DFT results

DFT-r2SCAN gives Au2GeSe3 (Cm, monoclinic) a minimum optical phonon frequency ω_min at the Γ point (imaginary modes negative) of -44.01 cm-1.
PET-OMat-S (machine-learned potential) gives LuFeC2 (P4/nmm, tetragonal) a minimum optical phonon frequency ω_min at the Γ point (imaginary modes negative) of 98.99 cm-1.
DFT (LDA) predicts that hunchunite (Au2Pb) ((001) biaxial strain, ε = -1%) has a minimum optical phonon frequency ω_min at the Γ point (imaginary modes negative) of -31.97 cm-1.
PET-MAD-S 1.6 (machine-learned potential) predicts that CaLaAuSSe2 (Cmcm) has a minimum optical phonon frequency ω_min at the Γ point (imaginary modes negative) of -43.80 cm-1.
PET-OMat-S (machine-learned potential) predicts that MgHg4S2Se3 (R3m) has a minimum optical phonon frequency ω_min at the Γ point (imaginary modes negative) of 18.27 cm-1.
DFT-PBEsol predicts that Ag2NiSn (P4/nmm, tetragonal) has a minimum optical phonon frequency ω_min at the Γ point (imaginary modes negative) of 75.24 cm-1.
DFT-PBEsol gives CaPt2GaSi (P4/nmm, tetragonal) a minimum optical phonon frequency ω_min at the Γ point (imaginary modes negative) of 54.03 cm-1.
PET-OMat-S (machine-learned potential) predicts that Mg4Pt2PdZn (R-3m, rhombohedral) has a minimum optical phonon frequency ω_min at the Γ point (imaginary modes negative) of 62.58 cm-1.
PET-OMat-S (machine-learned potential) predicts that Ni2SnSb (P-6m2, hexagonal) has a minimum optical phonon frequency ω_min at the Γ point (imaginary modes negative) of 129.9 cm-1.
PET-OMat-S (machine-learned potential) predicts that Ti7MnB8 (Cm, monoclinic) has a minimum optical phonon frequency ω_min at the Γ point (imaginary modes negative) of 196.6 cm-1.
PET-OMAD-S (machine-learned potential) predicts that RuAsSe (P2_1, monoclinic) has a minimum optical phonon frequency ω_min at the Γ point (imaginary modes negative) of 104.6 cm-1.
DFT-PBEsol predicts that Rb2InBiBr6 (Fm-3m) has a minimum optical phonon frequency ω_min at the Γ point (imaginary modes negative) of -33.18 cm-1, a photon energy at which the absorption coefficient reaches 10 μm⁻¹ of 1.324 eV, a reflectivity at 589 nm of 32.78 %, a refractive index n (λ = 589 nm) of 2.557, an extinction coefficient at 589 nm of 1.601 and a refractive index n (λ = 193 nm) of 1.816.